Relaxed structures from a DFT study of N2O adsorbed on Ir(111) precovered with 1.9 hfac per nm²

They can include metastable forms and reference structures, such as a clean host or a free molecule. Learned potentials proposed many of the starting structures, and made any amorphous part.

A slab (C15F18H3Ir150N2O7), relaxed in rev-vdW-DF2 with the first 100 atoms held:
195
Lattice="13.643 0 0 -6.8215 11.8152 0 0 0 30" pbc="T T F"
Ir 1.364 0.788 6
Ir 4.093 0.788 6
Ir 6.821 0.788 6
Ir 9.55 0.788 6
Ir 12.279 0.788 6
Ir 0 3.151 6
Ir 2.729 3.151 6
Ir 5.457 3.151 6
Ir 8.186 3.151 6
Ir 10.914 3.151 6
Ir -1.364 5.514 6
Ir 1.364 5.514 6
Ir 4.093 5.514 6
Ir 6.822 5.514 6
Ir 9.55 5.514 6
Ir -2.729 7.877 6
Ir 0 7.877 6
Ir 2.729 7.877 6
Ir 5.457 7.877 6
Ir 8.186 7.877 6
Ir -4.093 10.24 6
Ir -1.364 10.24 6
Ir 1.364 10.24 6
Ir 4.093 10.24 6
Ir 6.822 10.24 6
Ir 0 0 8.228
Ir 2.729 0 8.228
Ir 5.457 0 8.228
Ir 8.186 0 8.228
Ir 10.914 0 8.228
Ir -1.364 2.363 8.228
Ir 1.364 2.363 8.228
Ir 4.093 2.363 8.228
Ir 6.822 2.363 8.228
Ir 9.55 2.363 8.228
Ir -2.729 4.726 8.228
Ir 0 4.726 8.228
Ir 2.729 4.726 8.228
Ir 5.457 4.726 8.228
Ir 8.186 4.726 8.228
Ir -4.093 7.089 8.228
Ir -1.364 7.089 8.228
Ir 1.364 7.089 8.228
Ir 4.093 7.089 8.228
Ir 6.821 7.089 8.228
Ir -5.457 9.452 8.228
Ir -2.729 9.452 8.228
Ir 0 9.452 8.228
Ir 2.729 9.452 8.228
Ir 5.457 9.452 8.228
Ir 0 1.575 10.456
Ir 2.729 1.575 10.456
Ir 5.457 1.575 10.456
Ir 8.186 1.575 10.456
Ir 10.914 1.575 10.456
Ir -1.364 3.938 10.456
Ir 1.364 3.938 10.456
Ir 4.093 3.938 10.456
Ir 6.822 3.938 10.456
Ir 9.55 3.938 10.456
Ir -2.729 6.301 10.456
Ir 0 6.301 10.456
Ir 2.729 6.301 10.456
Ir 5.457 6.301 10.456
Ir 8.186 6.301 10.456
Ir -4.093 8.665 10.456
Ir -1.364 8.665 10.456
Ir 1.364 8.665 10.456
Ir 4.093 8.665 10.456
Ir 6.821 8.665 10.456
Ir -5.457 11.027 10.456
Ir -2.729 11.027 10.456
Ir 0 11.027 10.456
Ir 2.729 11.027 10.456
Ir 5.457 11.027 10.456
Ir 1.364 0.788 12.684
Ir 4.093 0.788 12.684
Ir 6.821 0.788 12.684
Ir 9.55 0.788 12.684
Ir 12.279 0.788 12.684
Ir 0 3.151 12.684
Ir 2.729 3.151 12.684
Ir 5.457 3.151 12.684
Ir 8.186 3.151 12.684
Ir 10.914 3.151 12.684
Ir -1.364 5.514 12.684
Ir 1.364 5.514 12.684
Ir 4.093 5.514 12.684
Ir 6.822 5.514 12.684
Ir 9.55 5.514 12.684
Ir -2.729 7.877 12.684
Ir 0 7.877 12.684
Ir 2.729 7.877 12.684
Ir 5.457 7.877 12.684
Ir 8.186 7.877 12.684
Ir -4.093 10.24 12.684
Ir -1.364 10.24 12.684
Ir 1.364 10.24 12.684
Ir 4.093 10.24 12.684
Ir 6.822 10.24 12.684
Ir 2.735 0.016 14.926
Ir 5.45 0.006 14.923
Ir 1.381 2.351 14.905
Ir 4.111 2.357 14.905
Ir 6.828 2.366 14.908
Ir 9.562 2.369 14.939
Ir 12.261 2.356 14.902
Ir 0.004 4.73 14.876
Ir 2.753 4.72 14.883
Ir 5.476 4.711 14.919
Ir 8.192 4.728 14.949
Ir 10.903 4.736 14.899
Ir -4.088 7.085 14.905
Ir -1.377 7.101 14.933
Ir 1.367 7.09 14.891
Ir 4.104 7.096 14.92
Ir 6.833 7.081 14.907
Ir -5.447 9.447 14.903
Ir -0.021 9.448 14.905
Ir 2.734 9.454 14.904
Ir 5.445 9.452 14.912
Ir 1.372 11.805 14.896
Ir 4.085 11.805 14.896
Ir 6.81 11.806 14.888
Ir -2.739 9.468 14.964
Ir 8.19 1.532 17.046
Ir 0.002 1.592 17.045
Ir -1.324 3.962 17.041
Ir 1.342 3.965 17.049
Ir 2.687 1.589 17.106
Ir 10.943 1.599 17.105
Ir 9.545 3.928 17.123
Ir 6.816 3.96 17.139
Ir 0.02 6.298 17.072
Ir 2.718 6.286 17.065
Ir 5.453 6.29 17.073
Ir 1.351 8.645 17.054
Ir 4.098 8.636 17.13
Ir -4.151 8.683 17.092
Ir -1.341 8.663 17.142
Ir 6.795 8.686 17.059
Ir -5.489 11.04 17.057
Ir 0.038 11.035 17.057
Ir 5.48 1.578 17.155
Ir 4.07 3.938 17.171
Ir -2.714 6.277 17.152
Ir 8.179 6.347 17.216
Ir -2.717 11.023 17.18
Ir 2.709 11.002 17.176
Ir 5.465 11.05 17.184
O 11.353 1.215 19.036
O 2.784 2.183 19.029
O -4.479 8.332 19.027
C 3.892 3.004 19.097
C 8.952 6.973 19.136
N -2.524 10.77 19.145
C 4.743 11.67 19.107
C 5.126 2.071 19.226
O 6.995 3.593 19.2
O 9.867 3.924 19.19
C -3.29 6.289 19.228
O 3.829 8.628 19.209
O -1.414 8.803 19.188
C 3.34 10.995 19.244
C 6.371 2.624 19.702
C 10.381 4.929 19.736
H 4.83 1.165 19.776
H -2.61 6.952 19.784
C 3.321 9.635 19.758
N -2.005 9.877 19.769
H 2.696 11.656 19.84
F 0.075 0.238 20.091
F 2.551 4.707 20.128
F 6.784 7.21 20.153
C 3.684 3.985 20.272
C 5.72 11.418 20.277
F 4.718 4.853 20.395
C 8.048 6.787 20.38
F 5.979 10.098 20.444
F 7.186 0.634 20.694
F -1.15 4.812 20.753
F 7.988 5.496 20.783
F 1.222 9.439 20.784
C 7.027 1.965 20.939
C -2.47 4.648 21.035
C 2.547 9.343 21.065
F 8.225 2.485 21.216
F 12.012 0.061 21.436
F 3.586 3.304 21.438
F 8.536 7.505 21.416
F 10.983 3.408 21.487
F 2.8 8.117 21.53
F 6.231 2.096 22.016
F -2.804 5.526 21.999
F 2.839 10.245 22.02

A slab (C15F18H3Ir150N2O7), relaxed in rev-vdW-DF2 with the first 100 atoms held:
195
Lattice="13.643 0 0 -6.8215 11.8152 0 0 0 30" pbc="T T F"
Ir 1.364 0.788 6
Ir 4.093 0.788 6
Ir 6.821 0.788 6
Ir 9.55 0.788 6
Ir 12.279 0.788 6
Ir 0 3.151 6
Ir 2.729 3.151 6
Ir 5.457 3.151 6
Ir 8.186 3.151 6
Ir 10.914 3.151 6
Ir -1.364 5.514 6
Ir 1.364 5.514 6
Ir 4.093 5.514 6
Ir 6.822 5.514 6
Ir 9.55 5.514 6
Ir -2.729 7.877 6
Ir 0 7.877 6
Ir 2.729 7.877 6
Ir 5.457 7.877 6
Ir 8.186 7.877 6
Ir -4.093 10.24 6
Ir -1.364 10.24 6
Ir 1.364 10.24 6
Ir 4.093 10.24 6
Ir 6.822 10.24 6
Ir 0 0 8.228
Ir 2.729 0 8.228
Ir 5.457 0 8.228
Ir 8.186 0 8.228
Ir 10.914 0 8.228
Ir -1.364 2.363 8.228
Ir 1.364 2.363 8.228
Ir 4.093 2.363 8.228
Ir 6.822 2.363 8.228
Ir 9.55 2.363 8.228
Ir -2.729 4.726 8.228
Ir 0 4.726 8.228
Ir 2.729 4.726 8.228
Ir 5.457 4.726 8.228
Ir 8.186 4.726 8.228
Ir -4.093 7.089 8.228
Ir -1.364 7.089 8.228
Ir 1.364 7.089 8.228
Ir 4.093 7.089 8.228
Ir 6.821 7.089 8.228
Ir -5.457 9.452 8.228
Ir -2.729 9.452 8.228
Ir 0 9.452 8.228
Ir 2.729 9.452 8.228
Ir 5.457 9.452 8.228
Ir 0 1.575 10.456
Ir 2.729 1.575 10.456
Ir 5.457 1.575 10.456
Ir 8.186 1.575 10.456
Ir 10.914 1.575 10.456
Ir -1.364 3.938 10.456
Ir 1.364 3.938 10.456
Ir 4.093 3.938 10.456
Ir 6.822 3.938 10.456
Ir 9.55 3.938 10.456
Ir -2.729 6.301 10.456
Ir 0 6.301 10.456
Ir 2.729 6.301 10.456
Ir 5.457 6.301 10.456
Ir 8.186 6.301 10.456
Ir -4.093 8.665 10.456
Ir -1.364 8.665 10.456
Ir 1.364 8.665 10.456
Ir 4.093 8.665 10.456
Ir 6.821 8.665 10.456
Ir -5.457 11.027 10.456
Ir -2.729 11.027 10.456
Ir 0 11.027 10.456
Ir 2.729 11.027 10.456
Ir 5.457 11.027 10.456
Ir 1.364 0.788 12.684
Ir 4.093 0.788 12.684
Ir 6.821 0.788 12.684
Ir 9.55 0.788 12.684
Ir 12.279 0.788 12.684
Ir 0 3.151 12.684
Ir 2.729 3.151 12.684
Ir 5.457 3.151 12.684
Ir 8.186 3.151 12.684
Ir 10.914 3.151 12.684
Ir -1.364 5.514 12.684
Ir 1.364 5.514 12.684
Ir 4.093 5.514 12.684
Ir 6.822 5.514 12.684
Ir 9.55 5.514 12.684
Ir -2.729 7.877 12.684
Ir 0 7.877 12.684
Ir 2.729 7.877 12.684
Ir 5.457 7.877 12.684
Ir 8.186 7.877 12.684
Ir -4.093 10.24 12.684
Ir -1.364 10.24 12.684
Ir 1.364 10.24 12.684
Ir 4.093 10.24 12.684
Ir 6.822 10.24 12.684
Ir 2.743 0.019 14.93
Ir 5.452 0.026 14.947
Ir 1.368 2.356 14.879
Ir 4.11 2.361 14.9
Ir 6.827 2.364 14.909
Ir 9.562 2.366 14.94
Ir 12.26 2.353 14.9
Ir -2.733 4.733 14.902
Ir 0.029 4.713 14.922
Ir 2.743 4.727 14.875
Ir 5.491 4.712 14.902
Ir 8.195 4.724 14.949
Ir -4.083 7.082 14.902
Ir -1.373 7.094 14.937
Ir 1.365 7.09 14.89
Ir 4.103 7.097 14.914
Ir 6.836 7.085 14.9
Ir -5.444 9.446 14.899
Ir -0.025 9.449 14.909
Ir 2.732 9.454 14.902
Ir 5.444 9.453 14.908
Ir 1.365 11.806 14.902
Ir 4.083 11.803 14.894
Ir 6.811 11.802 14.883
Ir -2.736 9.466 14.967
Ir 8.195 1.527 17.049
Ir -0.009 1.572 17.036
Ir -1.339 3.949 17.048
Ir 2.673 1.553 17.077
Ir 10.94 1.591 17.104
Ir 1.364 3.914 17.127
Ir 9.545 3.924 17.121
Ir 4.084 4 17.086
Ir 6.804 3.959 17.119
Ir 0.025 6.287 17.075
Ir 2.71 6.308 17.058
Ir 5.465 6.299 17.059
Ir 1.344 8.649 17.055
Ir 4.101 8.633 17.125
Ir -4.152 8.675 17.092
Ir -1.339 8.654 17.148
Ir 6.797 8.687 17.055
Ir -5.487 11.036 17.052
Ir 0.031 11.033 17.066
Ir -2.716 6.269 17.157
Ir 8.177 6.345 17.203
Ir -2.728 11.019 17.187
Ir 2.708 10.992 17.176
Ir 5.463 11.043 17.182
Ir 5.462 1.595 17.316
O 2.371 2.762 18.828
O 11.342 1.203 19.036
C 3.667 3.325 19.024
O -4.489 8.317 19.028
O 6.68 3.601 19.106
C 8.934 6.961 19.128
N -2.592 10.725 19.15
C 4.743 11.66 19.105
C 4.659 2.21 19.245
O 9.809 3.909 19.186
C -3.311 6.263 19.229
O 3.845 8.607 19.204
O -1.434 8.786 19.194
C 3.347 10.971 19.242
C 6.081 2.423 19.314
H 4.273 1.336 19.788
C 10.314 4.908 19.75
H -2.634 6.918 19.799
C 3.341 9.613 19.758
N -2.073 9.833 19.773
H 2.703 11.625 19.841
F 8.212 1.603 20.011
F 2.524 5.179 20.033
F 0.077 0.24 20.083
F 6.766 7.237 20.128
C 3.573 4.335 20.186
C 6.887 1.581 20.315
F 4.685 5.08 20.316
C 5.722 11.416 20.274
F 6.499 0.293 20.38
C 8.011 6.76 20.353
F 5.988 10.098 20.446
F 7.904 5.458 20.702
F -1.279 4.531 20.82
F 1.252 9.378 20.793
C -2.611 4.599 21.085
C 2.581 9.32 21.073
F 12.017 0.063 21.432
F 3.383 3.668 21.354
F 8.51 7.423 21.422
F 6.751 2.121 21.545
F 10.637 3.436 21.608
F 2.865 8.107 21.554
F -2.809 5.578 21.986
F 2.851 10.243 22.014

A slab (C15F18H3Ir150N2O7), relaxed in rev-vdW-DF2 with the first 100 atoms held:
195
Lattice="13.643 0 0 -6.8215 11.8152 0 0 0 30" pbc="T T F"
Ir 1.364 0.788 6
Ir 4.093 0.788 6
Ir 6.821 0.788 6
Ir 9.55 0.788 6
Ir 12.279 0.788 6
Ir 0 3.151 6
Ir 2.729 3.151 6
Ir 5.457 3.151 6
Ir 8.186 3.151 6
Ir 10.914 3.151 6
Ir -1.364 5.514 6
Ir 1.364 5.514 6
Ir 4.093 5.514 6
Ir 6.822 5.514 6
Ir 9.55 5.514 6
Ir -2.729 7.877 6
Ir 0 7.877 6
Ir 2.729 7.877 6
Ir 5.457 7.877 6
Ir 8.186 7.877 6
Ir -4.093 10.24 6
Ir -1.364 10.24 6
Ir 1.364 10.24 6
Ir 4.093 10.24 6
Ir 6.822 10.24 6
Ir 0 0 8.228
Ir 2.729 0 8.228
Ir 5.457 0 8.228
Ir 8.186 0 8.228
Ir 10.914 0 8.228
Ir -1.364 2.363 8.228
Ir 1.364 2.363 8.228
Ir 4.093 2.363 8.228
Ir 6.822 2.363 8.228
Ir 9.55 2.363 8.228
Ir -2.729 4.726 8.228
Ir 0 4.726 8.228
Ir 2.729 4.726 8.228
Ir 5.457 4.726 8.228
Ir 8.186 4.726 8.228
Ir -4.093 7.089 8.228
Ir -1.364 7.089 8.228
Ir 1.364 7.089 8.228
Ir 4.093 7.089 8.228
Ir 6.821 7.089 8.228
Ir -5.457 9.452 8.228
Ir -2.729 9.452 8.228
Ir 0 9.452 8.228
Ir 2.729 9.452 8.228
Ir 5.457 9.452 8.228
Ir 0 1.575 10.456
Ir 2.729 1.575 10.456
Ir 5.457 1.575 10.456
Ir 8.186 1.575 10.456
Ir 10.914 1.575 10.456
Ir -1.364 3.938 10.456
Ir 1.364 3.938 10.456
Ir 4.093 3.938 10.456
Ir 6.822 3.938 10.456
Ir 9.55 3.938 10.456
Ir -2.729 6.301 10.456
Ir 0 6.301 10.456
Ir 2.729 6.301 10.456
Ir 5.457 6.301 10.456
Ir 8.186 6.301 10.456
Ir -4.093 8.665 10.456
Ir -1.364 8.665 10.456
Ir 1.364 8.665 10.456
Ir 4.093 8.665 10.456
Ir 6.821 8.665 10.456
Ir -5.457 11.027 10.456
Ir -2.729 11.027 10.456
Ir 0 11.027 10.456
Ir 2.729 11.027 10.456
Ir 5.457 11.027 10.456
Ir 1.364 0.788 12.684
Ir 4.093 0.788 12.684
Ir 6.821 0.788 12.684
Ir 9.55 0.788 12.684
Ir 12.279 0.788 12.684
Ir 0 3.151 12.684
Ir 2.729 3.151 12.684
Ir 5.457 3.151 12.684
Ir 8.186 3.151 12.684
Ir 10.914 3.151 12.684
Ir -1.364 5.514 12.684
Ir 1.364 5.514 12.684
Ir 4.093 5.514 12.684
Ir 6.822 5.514 12.684
Ir 9.55 5.514 12.684
Ir -2.729 7.877 12.684
Ir 0 7.877 12.684
Ir 2.729 7.877 12.684
Ir 5.457 7.877 12.684
Ir 8.186 7.877 12.684
Ir -4.093 10.24 12.684
Ir -1.364 10.24 12.684
Ir 1.364 10.24 12.684
Ir 4.093 10.24 12.684
Ir 6.822 10.24 12.684
Ir 2.735 0.017 14.927
Ir 5.45 0.005 14.923
Ir 1.381 2.351 14.904
Ir 4.112 2.357 14.906
Ir 6.829 2.366 14.909
Ir 9.562 2.369 14.939
Ir 12.261 2.356 14.902
Ir 0.004 4.73 14.877
Ir 2.752 4.72 14.882
Ir 5.477 4.712 14.919
Ir 8.192 4.727 14.949
Ir 10.903 4.736 14.899
Ir -4.088 7.085 14.905
Ir -1.376 7.101 14.932
Ir 1.367 7.09 14.891
Ir 4.104 7.096 14.92
Ir 6.833 7.081 14.907
Ir -5.447 9.447 14.903
Ir -0.021 9.448 14.905
Ir 2.734 9.454 14.904
Ir 5.445 9.452 14.911
Ir 1.372 11.806 14.897
Ir 4.085 11.805 14.896
Ir 6.81 11.806 14.888
Ir -2.74 9.468 14.965
Ir 8.192 1.532 17.047
Ir 0.001 1.592 17.045
Ir -1.325 3.962 17.042
Ir 1.342 3.965 17.05
Ir 2.686 1.59 17.107
Ir 10.944 1.599 17.105
Ir 9.546 3.929 17.122
Ir 6.815 3.961 17.139
Ir 0.02 6.298 17.072
Ir 2.717 6.286 17.065
Ir 5.453 6.29 17.073
Ir 1.351 8.645 17.054
Ir 4.098 8.636 17.13
Ir -4.151 8.682 17.092
Ir -1.341 8.663 17.142
Ir 6.795 8.686 17.059
Ir -5.489 11.041 17.057
Ir 0.039 11.034 17.057
Ir 5.48 1.575 17.156
Ir 4.07 3.941 17.165
Ir -2.714 6.277 17.152
Ir 8.178 6.346 17.215
Ir -2.717 11.022 17.18
Ir 2.71 11.002 17.177
Ir 5.465 11.048 17.183
O 11.36 1.214 19.035
O 2.773 2.207 19.026
O -4.482 8.331 19.027
C 3.892 3.015 19.093
C 8.951 6.973 19.136
N -2.53 10.766 19.145
C 4.747 11.668 19.106
C 5.106 2.068 19.229
O 6.982 3.583 19.195
O 9.864 3.925 19.188
C -3.29 6.288 19.227
O 3.825 8.628 19.21
O -1.413 8.803 19.188
C 3.343 10.996 19.244
C 6.374 2.583 19.669
C 10.37 4.93 19.74
H 4.8 1.162 19.768
H -2.612 6.951 19.786
C 3.316 9.636 19.755
N -2.01 9.874 19.769
H 2.701 11.66 19.84
F 0.082 0.229 20.087
F 2.548 4.679 20.178
F 6.782 7.205 20.152
C 3.708 3.997 20.27
F 4.717 4.897 20.345
C 5.724 11.415 20.276
C 8.046 6.783 20.378
F 5.978 10.094 20.445
F 8.432 1.906 20.678
F -1.178 4.71 20.769
F 7.988 5.49 20.778
F 1.215 9.536 20.797
C 7.097 1.908 20.861
F 6.697 0.63 21.02
C -2.506 4.643 21.052
C 2.535 9.351 21.06
F 12.019 0.063 21.434
F 3.69 3.314 21.443
F 8.533 7.498 21.417
F 10.863 3.434 21.545
F 2.716 8.099 21.487
F 6.822 2.588 21.992
F -2.782 5.573 21.986
F 2.89 10.207 22.037

A slab (C15F18H3Ir150N2O7), relaxed in rev-vdW-DF2 with the first 100 atoms held:
195
Lattice="13.643 0 0 -6.8215 11.8152 0 0 0 30" pbc="T T F"
Ir 1.364 0.788 6
Ir 4.093 0.788 6
Ir 6.821 0.788 6
Ir 9.55 0.788 6
Ir 12.279 0.788 6
Ir 0 3.151 6
Ir 2.729 3.151 6
Ir 5.457 3.151 6
Ir 8.186 3.151 6
Ir 10.914 3.151 6
Ir -1.364 5.514 6
Ir 1.364 5.514 6
Ir 4.093 5.514 6
Ir 6.822 5.514 6
Ir 9.55 5.514 6
Ir -2.729 7.877 6
Ir 0 7.877 6
Ir 2.729 7.877 6
Ir 5.457 7.877 6
Ir 8.186 7.877 6
Ir -4.093 10.24 6
Ir -1.364 10.24 6
Ir 1.364 10.24 6
Ir 4.093 10.24 6
Ir 6.822 10.24 6
Ir 0 0 8.228
Ir 2.729 0 8.228
Ir 5.457 0 8.228
Ir 8.186 0 8.228
Ir 10.914 0 8.228
Ir -1.364 2.363 8.228
Ir 1.364 2.363 8.228
Ir 4.093 2.363 8.228
Ir 6.822 2.363 8.228
Ir 9.55 2.363 8.228
Ir -2.729 4.726 8.228
Ir 0 4.726 8.228
Ir 2.729 4.726 8.228
Ir 5.457 4.726 8.228
Ir 8.186 4.726 8.228
Ir -4.093 7.089 8.228
Ir -1.364 7.089 8.228
Ir 1.364 7.089 8.228
Ir 4.093 7.089 8.228
Ir 6.821 7.089 8.228
Ir -5.457 9.452 8.228
Ir -2.729 9.452 8.228
Ir 0 9.452 8.228
Ir 2.729 9.452 8.228
Ir 5.457 9.452 8.228
Ir 0 1.575 10.456
Ir 2.729 1.575 10.456
Ir 5.457 1.575 10.456
Ir 8.186 1.575 10.456
Ir 10.914 1.575 10.456
Ir -1.364 3.938 10.456
Ir 1.364 3.938 10.456
Ir 4.093 3.938 10.456
Ir 6.822 3.938 10.456
Ir 9.55 3.938 10.456
Ir -2.729 6.301 10.456
Ir 0 6.301 10.456
Ir 2.729 6.301 10.456
Ir 5.457 6.301 10.456
Ir 8.186 6.301 10.456
Ir -4.093 8.665 10.456
Ir -1.364 8.665 10.456
Ir 1.364 8.665 10.456
Ir 4.093 8.665 10.456
Ir 6.821 8.665 10.456
Ir -5.457 11.027 10.456
Ir -2.729 11.027 10.456
Ir 0 11.027 10.456
Ir 2.729 11.027 10.456
Ir 5.457 11.027 10.456
Ir 1.364 0.788 12.684
Ir 4.093 0.788 12.684
Ir 6.821 0.788 12.684
Ir 9.55 0.788 12.684
Ir 12.279 0.788 12.684
Ir 0 3.151 12.684
Ir 2.729 3.151 12.684
Ir 5.457 3.151 12.684
Ir 8.186 3.151 12.684
Ir 10.914 3.151 12.684
Ir -1.364 5.514 12.684
Ir 1.364 5.514 12.684
Ir 4.093 5.514 12.684
Ir 6.822 5.514 12.684
Ir 9.55 5.514 12.684
Ir -2.729 7.877 12.684
Ir 0 7.877 12.684
Ir 2.729 7.877 12.684
Ir 5.457 7.877 12.684
Ir 8.186 7.877 12.684
Ir -4.093 10.24 12.684
Ir -1.364 10.24 12.684
Ir 1.364 10.24 12.684
Ir 4.093 10.24 12.684
Ir 6.822 10.24 12.684
Ir 2.727 0.009 14.895
Ir 5.458 0.023 14.907
Ir 8.195 0.008 14.904
Ir 10.907 -0.001 14.905
Ir 1.37 2.375 14.915
Ir 4.089 2.38 14.897
Ir 6.81 2.363 14.938
Ir 9.537 2.352 14.912
Ir 12.273 2.354 14.896
Ir 0.009 4.721 14.919
Ir 2.726 4.723 14.908
Ir 5.451 4.739 14.937
Ir 8.18 4.733 14.909
Ir 10.915 4.72 14.872
Ir -1.351 7.081 14.93
Ir 1.36 7.086 14.896
Ir 4.116 7.091 14.903
Ir 6.832 7.09 14.905
Ir 9.547 7.092 14.908
Ir -2.733 9.441 14.935
Ir -0.015 9.447 14.891
Ir 8.191 9.44 14.926
Ir 2.732 9.469 14.901
Ir 5.475 9.47 14.931
Ir 6.813 11.806 14.905
Ir 2.721 6.335 17.047
Ir 0.001 11.006 17.042
Ir 5.46 1.548 17.104
Ir 0.03 1.576 17.054
Ir 8.19 1.611 17.122
Ir -1.389 3.939 17.06
Ir 1.341 3.946 17.126
Ir 9.567 3.941 17.073
Ir 6.826 3.956 17.064
Ir -2.749 6.251 17.054
Ir 5.413 6.315 17.112
Ir -4.096 8.684 17.133
Ir -1.348 8.679 17.13
Ir 1.389 8.69 17.053
Ir 4.063 8.687 17.05
Ir -5.445 11.039 17.073
Ir -2.726 11.025 17.052
Ir 5.495 11.046 17.118
Ir 2.742 1.558 17.189
Ir 10.933 1.592 17.17
Ir 4.074 3.953 17.158
Ir -0.019 6.327 17.169
Ir 8.212 6.283 17.18
Ir 6.799 8.636 17.189
Ir 2.71 11.029 17.185
O 4.933 1.388 19.038
O 5.4 11.698 19.03
C 11.115 0.7 19.104
C 3.652 1.886 19.11
N -0.118 6.622 19.133
O 5.559 6.797 19.051
C 6.619 7.677 19.12
O 8.022 1.358 19.201
C 3.772 3.444 19.235
O 1.47 4.148 19.201
C 7.913 6.808 19.246
O -3.987 8.469 19.215
O -1.19 8.607 19.172
C 3.035 11.602 19.247
C 8.645 0.414 19.745
H 4.669 3.675 19.825
C 2.596 4.117 19.753
H 7.673 5.917 19.843
N -0.582 7.546 19.753
C 9.079 7.498 19.762
H 3.306 10.721 19.844
F -1.185 2.44 20.074
F 5.106 9.142 20.246
F -3.844 11.651 20.152
C 2.945 1.178 20.288
C 11.353 1.688 20.269
C 6.347 8.615 20.315
F 1.65 1.555 20.409
F 10.305 2.533 20.441
F 7.24 9.626 20.392
F -3.054 5.977 20.706
F 2.873 6.235 20.734
F 0.826 10.393 20.827
C 1.193 11.68 21.048
C 2.667 4.935 21.066
C -3.89 6.992 21.062
F 6.939 0.563 21.419
F 11.524 1.014 21.429
F 3.564 1.486 21.455
F 6.42 7.924 21.482
F -3.181 7.948 21.662
F 1.525 4.843 21.757
F 3.684 4.537 21.851
F 8.856 6.497 21.934
F 2.093 11.694 22.052
